DFT results

RbK3Pa2Se6 in C2/m by r2SCAN+rVV10 → nearest neighbours (Pa–Se) 2.71 Å, nearest neighbours (K–Se) 3.15 Å, nearest neighbours (Rb–Se) 3.29 Å
Cd2ClP in I-42d, No. 122 by r2SCAN+rVV10 → nearest neighbours (Cd–P) 2.46 Å, nearest neighbours (Cd–Cl) 2.78 Å
RhSr8Zn2 in C2/m, No. 12 by r2SCAN+rVV10 → nearest neighbours (Zn–Zn) 2.67 Å, nearest neighbours (Sr–Rh) 2.89 Å, nearest neighbours (Sr–Zn) 3.20 Å
As2BaP in C2/m, No. 12 by r2SCAN+rVV10 → nearest neighbours (P–P) 2.21 Å, nearest neighbours (As–P) 2.31 Å, nearest neighbours (Ba–As) 3.28 Å
BaBr5Cs2In in Cmc21, No. 36 by r2SCAN+rVV10 → nearest neighbours (In–Br) 2.95 Å, nearest neighbours (Ba–Br) 3.15 Å, nearest neighbours (Cs–Br) 3.67 Å
CN3Ta4 in Pm-3m, No. 221 by r2SCAN meta-GGA → nearest neighbours (Ta–C) 2.21 Å, nearest neighbours (Ta–N) 2.21 Å
CuGa3 in Immm by r2SCAN meta-GGA → nearest neighbours (Cu–Ga) 2.49 Å
C7H8Br3N in P21/c, No. 14 by r2SCAN+rVV10 → nearest neighbours (H–N) 1.05 Å, nearest neighbours (C–H) 1.08 Å, nearest neighbours (C–N) 1.35 Å, nearest neighbours (C–Br) 1.97 Å, nearest neighbours (H–Br) 2.21 Å
BaCaGa4O8 in P-31m, No. 162 by r2SCAN meta-GGA → nearest neighbours (Ga–O) 1.83 Å, nearest neighbours (Ca–O) 2.36 Å, nearest neighbours (Ba–O) 2.97 Å
La11In9Al4 in Cmmm by r2SCAN meta-GGA → nearest neighbours (In–Al) 2.89 Å, nearest neighbours (La–La) 3.21 Å, nearest neighbours (La–Al) 3.22 Å, nearest neighbours (La–In) 3.42 Å
Ba2PdCuP2 in P-6m2 by r2SCAN meta-GGA → nearest neighbours (Cu–P) 2.43 Å, nearest neighbours (Pd–P) 2.43 Å, nearest neighbours (Ba–Pd) 3.37 Å
AuSi2Sr3 in Pnma, No. 62 by r2SCAN meta-GGA → nearest neighbours (Au–Si) 2.58 Å, nearest neighbours (Sr–Au) 3.17 Å
Eu(NH3)2(BH4)2 in Pbcn by r2SCAN+rVV10 → nearest neighbours (N–H) 1.02 Å, nearest neighbours (H–B) 1.22 Å, nearest neighbours (H–Eu) 2.47 Å
AlI6O18Rb2 in R-3, No. 148 by r2SCAN meta-GGA → nearest neighbours (I–O) 1.80 Å, nearest neighbours (Al–O) 1.90 Å, nearest neighbours (Rb–O) 2.96 Å
HfFe2SiC in Cmcm by r2SCAN meta-GGA → nearest neighbours (Fe–C) 1.80 Å, nearest neighbours (Fe–Si) 2.30 Å, nearest neighbours (Hf–C) 2.42 Å
Gd2I5 in P21/m, No. 11 by r2SCAN+rVV10 → nearest neighbours (Gd–I) 3.07 Å
Mg3Pd12Sc in P4/mmm, No. 123 by r2SCAN meta-GGA → nearest neighbours (Mg–Pd) 2.78 Å, nearest neighbours (Pd–Pd) 2.78 Å, nearest neighbours (Sc–Pd) 2.79 Å
As2HO6P in P21/c, No. 14 by r2SCAN+rVV10 → nearest neighbours (H–O) 0.99 Å, nearest neighbours (P–O) 1.51 Å, nearest neighbours (As–O) 1.76 Å
In9Sr3Zn2 in Immm, No. 71 by r2SCAN meta-GGA → nearest neighbours (Zn–In) 2.84 Å, nearest neighbours (In–In) 2.93 Å, nearest neighbours (Sr–Zn) 3.38 Å, nearest neighbours (Sr–In) 3.47 Å
Sc4TcTl3 in P4/mmm, No. 123 by r2SCAN meta-GGA → nearest neighbours (Sc–Tc) 2.81 Å, nearest neighbours (Sc–Tl) 3.09 Å
Hf3Rh2V in P4/mmm, No. 123 by r2SCAN meta-GGA → nearest neighbours (Hf–Rh) 2.80 Å, nearest neighbours (Hf–V) 2.86 Å
AuCuO2 in R-3m, No. 166 by r2SCAN meta-GGA → nearest neighbours (Cu–O) 2.00 Å, nearest neighbours (Au–O) 2.02 Å
NiWZr2 in P4/mmm, No. 123 by r2SCAN meta-GGA → nearest neighbours (Zr–Ni) 2.83 Å, nearest neighbours (Zr–W) 2.85 Å
Ag5F2O4Se in Amm2, No. 38 by r2SCAN meta-GGA → nearest neighbours (Se–O) 1.68 Å, nearest neighbours (Ag–F) 2.32 Å